reaction chd* → cyclo[CH2CHCHCHCHCH]* + H* on Rh(111) precovered with 1.9 (EtCp) per nm², 1.57 nm² cell, chd: 1,3-cyclohexadiene | r²SCAN+rVV10//rev-vdW-DF2 (remark: the same calculation in rev-vdW-DF2 missed its lab check on clean surfaces' barriers; the slab's lower magnetic state isn't used; the clean surface's cell may differ in width; the clean surface's value is doubtful) | coverage-induced shift of the transition-state energy from its clean-surface value, both relative to the gas phase: 0.47 eV
reaction Ru(cymene)(tmm)* → Ru(cymene)* + tmm* on Ru(0001) precovered with 7.5 NH per nm², 1.59 nm² cell, cymene: p-cymene, tmm: trimethylenemethane | RPBE//rev-vdW-DF2 (remark: the layer has a lower arrangement that the search missed; the layer rearranges into a lower form than its reference; the clean surface's value is doubtful; only an estimate, as no saddle converged; it binds differently on the clean surface) | coverage-induced shift of the transition-state energy from its clean-surface value, both relative to the gas phase: 2.05 eV
the reaction Ir(MeCp)(chd)* → Ir(cyclo[CH2CHCHCHCHCH])(MeCp)* + H* on Ir(211) precovered with 5.5 H per nm², 1.82 nm² cell, chd: 1,3-cyclohexadiene | optB88-vdW//rev-vdW-DF2 (remark: the same calculation in rev-vdW-DF2 missed its lab check on clean surfaces' barriers; the clean surface's value is doubtful; it binds differently on the clean surface) | coverage-induced shift of the transition-state energy from its clean-surface value, both relative to the gas phase: 0.90 eV
Mo((CH3)3CN)2Cl2* → Mo((CH3)3CN)Cl2* + (CH3)3CN* on Mo(110) with 24.0 B nm⁻² preadsorbed, lateral cell area: 1.75 nm² | rev-vdW-DF2 (remark: this method missed its lab check on clean surfaces' barriers; the barrier may be far too high, as the path may not begin at the reactant's lowest pose; the search may have missed a lower arrangement of the layer; the clean surface was searched harder than the layer) | coverage-induced shift of the transition-state energy from its clean-surface value, both relative to the gas phase: 3.90 eV